DFT results

BiHgO₂I in C2/c / DFT-HSE06 / computed lowest direct bandgap 2.51 eV